clean (0001) face of Al₂O₃ in the alpha phase, surface Al atom (bonded to 3 O, and to Cl of the adsorbate; 0.5 Å above the adsorbate-free surface's top heavy atom) beside intact adsorbed BCl3, coverage 0.73 per nm²
functional: r2SCAN ΔSCF on r2SCAN+rVV10 geometries
remark: its lab check passed, but had no case like this; its calibration, in a metal, may not carry over; at best metastable, as a reacted form is lower; a bond of the surface opens
EB(Al 2p3/2) (adsorbate-free surface E_vac = 0, calibrated to one experimental line): 79.60 eV

Si(100)-(2×1), with one H on each dimer atom, reaction MoO2Br2 → MoOBr2(H)* + O* (in which its Mo-O bond parts, with what it took from the surface in brackets), 1.18 nm² cell
functional: r2SCAN+rVV10
remark: this method missed its lab check on barriers
activation barrier relative to the adsorbed state: 0.88 eV
TS energy relative to separated reactants: 0.41 eV
largest local barrier along the path, from an on-path minimum: 0.96 eV

freestanding HfO₂ membrane with (101) faces and 5 cation layers, derived from the tetragonal P42/nmc polymorph, indexed on a 3.6 × 3.6 × 5.2 Å cell, bare
functional: r2SCAN+rVV10
remark: not checked against measurements; it may have no barrier to the lower form; only metastable
average net cation charge from Bader analysis in cation layer 1 from the surface, mean of both surfaces: 2.66 e
average net cation charge from Bader analysis in cation layer 2 from the surface, mean of both surfaces: 2.68 e
average net cation charge from Bader analysis in cation layer 3 from the surface, mean of both surfaces: 2.68 e

electron-impact fragmentation of ZnHBr gas into the cation ZnBr⁺ and the atomic anion H⁻
functional: r2SCAN-D4//ωB97X-D3(BJ)
remark: not checked against measurements
reaction threshold energy from thermochemistry at 0 K: 11.48 eV

Al replacing Si at the (211) twin in C11b-structured WSi₂, one solute atom per 0.85 nm²
functional: GGA-PBEsol
remark: not checked against measurements
Rice-Wang embrittlement energy per solute atom, signed negative for embrittlers and positive for cohesion enhancers, solute not redistributed after cleavage: 0.66 eV

amorphous oxide of Ga and Zn in the atomic ratio 1:2, Zn atom (neighbours O at 1.86 and 1.98 Å; nearest metal Zn at 2.69 Å; 4.74 Å from the defect) with the most spin in its sphere at an O vacancy holding one H (charge 0; as H on metal; the missing O was bonded to 1 Ga and 2 Zn; nearest metals Ga at 1.8 Å, Zn at 1.9 Å, Zn at 2.1 Å, Zn at 3.0 Å and Ga at 3.4 Å)
functional: LAK on r2SCAN geometries
remark: a learned potential made the glass; this form is never the stable one in HSE06
spin-up minus spin-down s-electron count in the atomic PAW sphere: 0.126 electrons
p-orbital spin population in the atom's PAW sphere: 0.082 electrons
on-site d spin population (PAW sphere): -0.002 electrons

RuAl(110) (clean surface), surface Ru atom (bonded to H, 6 Al and 4 Ru; level with the adsorbate-free surface's top heavy atom) beside reacted SiHCl3 (split into Cl2Si (on Ru), H (on Ru) and Cl (on Al and Ru)), coverage 1.00 per nm²
functional: r2SCAN on r2SCAN+rVV10 geometries
remark: other products may be lower
Bader charge on Ru in the ground state: -1.62 e
Bader charge on core-ionised Ru, counting the hole's positive charge: -1.49 e

low quartz (silicon dioxide), vacancy-H pair (V(O)–Hᵢ), charge +1, atom: Si with 4 O at 1.58 to 1.82 Å, part of the defect
functional: PBEsol ΔSCF on r2SCAN geometries
remark: such values missed their lab check; the frozen core may make Si's shifts 10 to 20% too large
Si 2p binding energy shift with respect to the pristine bulk: 1.71 eV

one O atom filling a single Al vacancy 4.9 Å beneath the Al/Sc-terminated (111) facet of Al₃Sc, O relaxes off the site
functional: rev-vdW-DF2
height of the oxygen atom over the uppermost atoms of the pristine surface: -3.59 Å
displacement Δr of O from its nominal lattice site: 2.25 Å
d_min(O–Al): 1.96 Å
d_min(O–Sc): 2.14 Å
O Bader charge: -1.77 e
Δr_max (host atoms): 0.17 Å

scission of chemisorbed SiH₂OH into adsorbed SiHOH and adsorbed H on CsCl-type RuSi(110) with Ru/Si termination
functional: harmonic transition-state theory on rev-vdW-DF2
remark: this method missed its lab check on barriers
log₁₀ of the forward rate constant kf (s⁻¹) at 200 °C: 8.8
log₁₀ of the forward rate constant kf (s⁻¹) at 300 °C: 9.7
log₁₀ of the forward rate constant kf (s⁻¹) at 400 °C: 10.3
log10 of the reverse rate constant in s⁻¹ at 300 °C, per site at unit coverages: 10.6

isolated neutral N–Ta atom pair, lowest electronic state found
functional: scalar-relativistic r2SCAN
ε_HOMO(R = 1.1 Å): -3.97 eV
ε_HOMO(R = 1.2 Å): -3.95 eV
ε_HOMO(R = 1.3 Å): -4.78 eV
ε_HOMO(R = 1.4 Å): -5.10 eV
ε_HOMO(R = 1.5 Å): -5.38 eV

the gas-phase dissociative electron attachment e⁻ + POF2 → POF⁻ + F
functional: PBE0-D3(BJ)//ωB97X-D3(BJ)
remark: not checked against measurements
reaction threshold energy from thermochemistry at 0 K: 2.44 eV

W(110) (clean surface), reaction Si(nBu)(OH)3 → C4H11O3Si* + H* (by O-H scission; Si(nBu)(OH)3 = butyltrihydroxysilane), 1.13 nm² cell
functional: r2SCAN+rVV10
remark: not checked against measurements
E(adsorbed products) − E(separated reactants), with the surface annealed: -3.48 eV

reaction Ru(dmpd)2* + H* → Ru(dmpd)* + Hdmpd* on Ru(10-15), Hdmpd: 2,4-dimethyl-1,3-pentadiene, dmpd: 2,4-dimethylpentadienyl
functional: harmonic transition-state theory on r2SCAN+rVV10//rev-vdW-DF2
remark: the same calculation in rev-vdW-DF2 missed its lab check on barriers; only an estimate, as no saddle converged
log10(kf/s⁻¹) at 200 °C, per site at unit coverages: -4.6
log10(kf/s⁻¹) at 300 °C, per site at unit coverages: -1.4
log10(kf/s⁻¹) at 400 °C, per site at unit coverages: 0.9
log10 of the reverse rate constant in s⁻¹ at 300 °C, per site at unit coverages: -15.4

gas-phase reaction Nb(iBu)Cl4 → NbCl4 + iBu
functional: PBE0-D3(BJ)
remark: not checked against measurements
BDE at 298 K: 152.4 kJ/mol
entropy of reaction at 298 K and 1 bar: 206 J/(mol K)

an extra Na atom in amorphous Zn2SiO4, charge +1, mean over cells
functional: r²SCAN
remark: a learned potential made the glass
QTAIM charge of Na at the transition state of migration: 0.86 e
total spin moment at the transition state (TS) of the hop: 0 Bohr magnetons
dNN(Na) at the migration transition state: 2.10 Å
network deformation energy of the glass in the activated state of the diffusion hop: 1.11 eV

Si2H6 adsorbed on Ir(111) precovered with 11.6 F per nm², 1.03 nm² cell
functional: r2SCAN+rVV10//rev-vdW-DF2
remark: the same calculation in rev-vdW-DF2 missed its lab check on clean surfaces; a pose with a barely broken bond is lower; an adsorbate has partly split; an adsorbed state may be short-lived; it may split as it lands
chemisorption or physisorption energy (negative if bound): -4.22 eV

CoO(tmeda) adsorbed on Co(0001), tmeda: tetramethylethylenediamine
functional: rev-vdW-DF2
shortest bond between an Co atom of the adsorbate and an Co atom of the surface: 2.28 Å
smallest bond length between O of the adsorbate and Co of the surface: 1.93 Å
maximum Co-N bond length within the adsorbate: 2.18 Å
C–N bond length in the adsorbate: 1.48 Å
C–C bond length in the adsorbate: 1.51 Å
Co–O bond length in the adsorbate: 2.00 Å

amorphous In-Ga-Zn oxide (In:Ga:Zn = 4:1:1), O atom (bonded to 3 In and 1 Zn; 2.88 Å from the defect) at an O vacancy holding two H (charge 0; as two H on metals; the missing O was bonded to 3 In and 1 Zn; nearest metals In at 2.1 Å, In at 2.1 Å, In at 2.1 Å, In at 3.3 Å and In at 3.8 Å)
functional: r²SCAN
remark: such values missed their lab check; a learned potential made the glass; includes a lasting rearrangement of the glass
nuclear quadrupole coupling constant C_Q of ¹⁷O: 4.80 MHz
η (EFG): 0.74

gallium(III) arsenide, Al at an interstitial site (Alᵢ), charge +3
functional: GGA-PBEsol
d(Al–As) for the 4 closest As atoms: 2.49 Å
stretching force constant between aluminum and each of its 4 nearest arsenic atoms: 4.3 eV/Å²
d(Al–Ga) for the 6 closest Ga atoms: 2.97 Å
stretching force constant between aluminum and each of its 6 nearest gallium atoms: 1.8 eV/Å²

zinc-blende-type Al₀.₈₃Sc₀.₁₇N alloyed with In at a cation fraction of 16.7%, stress-free, one quasi-random Al32Sc8In8N48 cell
functional: HSE06 on r2SCAN+rVV10 geometries
remark: not checked against measurements
VBO vs. wurtzite phase, anion-site alignment: -0.11 eV
ΔEc relative to wurtzite (anion-aligned): -0.16 eV

monoclinic (P21/c) ZrO2 with Y on 12.5% of the cation sites and compensating vacancies on 3.12% of the O sites, with the dopants filling adjacent cation planes in turn, normal to the polar phase's b axis, stress-free, Zr28Y4O62 cell
functional: r2SCAN+rVV10
beta angle of the monoclinic unit cell: 98.7 deg
cell volume per cation: 35.62 Å^3

product complex of the gas-phase protolysis Rh(CH2CHCH2)3 + CH3CH(CH3)OH → Rh(CH3CH(CH3)O)(CH2CHCH2)2 + CH3CHCH2, singlet
functional: PBE0-D3(BJ)//ωB97X-D3(BJ)
remark: not checked against measurements
enthalpy relative to the separated reactants at 298 K: 18.6 kJ/mol

gaseous OsOF3, name: trifluorooxoosmium
functional: ωB97M-V//ωB97X-D3(BJ)
Os 5d character of the excess-electron orbital in the relaxed anion: 78 %
F 2p character of the excess-electron orbital in the relaxed anion: 21 %
root-mean-square (RMS) radius of the orbital occupied by the extra electron in the geometry-optimized anion: 1.3 Å

the gas-phase dissociative ionization e⁻ + Ti(tBu)Cl3 → Ti(tBu)Cl2⁺ + Cl + 2 e⁻
functional: ωB97M-V//ωB97X-D3(BJ)
remark: not checked against measurements
reaction threshold energy from thermochemistry at 0 K: 11.36 eV

Sr-substituted InGaZnO₄ (R3m, 25% of the Zn sublattice, 3.1×10²¹ cm⁻³), crystal with Ga and Zn in separate layers, periodic array of neutral dopants, at the undoped r2SCAN lattice, no spin-orbit coupling
functional: LAK on r2SCAN geometries
remark: the same calculation in HSE06 missed its lab check
calculated Eg(doped) − Eg(undoped), taken between host-like band edges: 0.441 eV

hydroxylated wurtzite ZnO(0001), with 5.6 bridging OH per nm², C atom (bonded to 2 O and C, and to O of the surface) of intact adsorbed acetic acid, coverage 0.92 per nm²
functional: HSE06 ΔSCF on r2SCAN+rVV10 geometries
remark: not checked against measurements; the slab has an unscreened polarization field; at best metastable, as a reacted form is lower; a bond of the surface opens
C 1s core-level shift with respect to C bound to 2 O and another C in gaseous AcOH: -3.35 eV

amorphous hydrogenated silicon carbonitride (a-SiCN:H) containing 39 at.% hydrogen (Si₃₆N₂₂C₂₈H₅₄ model), one Ar atom, at one cell's bottleneck, centred 2.02 Å from the nearest atom of the undisturbed glass, closest contact Ar to H 2.22 Å, at the transition state
functional: r2SCAN+rVV10
remark: the glass is a bond-switching model
highest harmonic normal-mode frequency of the gas species with the glass network fixed: 190 cm^-1
harmonic vibrational frequency of the guest's 2nd highest mode with the glass atoms frozen: 140 cm^-1

clean (100)-oriented TiN surface, bis(ethylcyclopentadienyl)ruthenium adsorbed on a full inhibitor layer of 1-hexyne (bound by BuCCH → C6H9* + ½ H2; 5.6 per nm²), 1.78 nm² cell, gas at 10 Pa
functional: transition-state theory on optB88-vdW//r2SCAN+rVV10
remark: not checked against measurements; with estimated vibrations
lg θeq for molecular adsorption at 250 °C, with no reactions considered: -8.3

Cd-for-Ga substitution in a freestanding monolayer of GaS
functional: r2SCAN+rVV10
remark: such values missed their lab check
transition level ε(1+/0) measured from the VBM: 0.15 eV
transition level ε(1+/0) measured down from the CBM: 2.65 eV
ε(+1/0) − E_vac: -6.34 eV
transition level ε(0/1-) measured from the VBM: 0.95 eV
transition level ε(0/1-) measured down from the CBM: 1.86 eV
ε(0/-1) − E_vac: -5.54 eV

adsorbed TiH(CH₃)Cl₂ on the Al-terminated γ-TiAl(110) surface
functional: rev-vdW-DF2
shortest bond between an Ti atom of the adsorbate and an Ti atom of the surface: 2.70 Å
smallest bond length between Ti of the adsorbate and Al of the surface: 2.72 Å
smallest bond length between C of the adsorbate and Al of the surface: 2.17 Å
smallest bond length between Cl of the adsorbate and Al of the surface: 2.36 Å
smallest bond length between H of the adsorbate and Al of the surface: 1.73 Å
Ti–C bond length in the adsorbate: 2.28 Å

ZnO in the flat-layer P6_3/mmc-type hexagonal structure (planarity imposed), with Li on 4.17% and Ga on 4.17% of cation sites, stress-free, one quasi-random Zn44Li2Ga2O48 cell
functional: LDA
remark: not checked against measurements
unit-cell parameter a: 3.365 Å
c: 4.408 Å